With rev-vdW-DF2, we obtain for adsorbed MoO₂Br₂ on the Si-terminated (110) surface of Mo₃Si at a preadsorbed Si coverage of 20.7 atoms nm⁻² (supercell area of 1.35 nm²) (remark: the surface itself rearranges; the layer rearranges into a lower form than its reference; an adsorbed state may be short-lived; the layer is metastable) a shortest bond from adsorbate Mo to surface Si of 2.58 Å, a shortest bond from adsorbate Br to surface Si of 2.34 Å, a shortest bond from adsorbate O to surface Si of 1.65 Å, a longest Mo-Br bond length within the adsorbate of 2.94 Å and a longest Mo-O bond length within the adsorbate of 1.97 Å.